Crystal & Space group & Theory & Mean Born charge of In [e] \\
\hline
Cd$_2$InMo$_3$Se$_8$ (cadmium indium molybdenum selenide) & No. 166 & derived from Berry phases for the Born charges (r2SCAN) & 3.41 \\